DFT results

Within r2SCAN+D3(BJ)-ATM, the (010) surface of In2PAs [Cm] (4.2 Å film) is found to have an EA of 3.48 eV.

Within vdW-DF-C09, a neutral Ag vacancy (site 2 of 3) in Au6Ag5Ge [Immm] (36-atom cell) is found to have a D(E) averaged from about 0.4 eV below to about 0.4 eV above EF of 0.307 states/eV per atom.

A neutral Al-on-B antisite in GaAlBN3 [Cmc21] (24-atom cell, from the pure elements) was studied in HSE06, where its formation enthalpy equals -0.96 eV.

Neutral V_W in orthorhombic SrCa₂WN₄ [Pmn2₁] (32-atom cell, from the pure elements) was studied in LDA (remark: doubtful: it includes the strain energy of another functional's geometry), where its formation enthalpy equals 7.87 eV.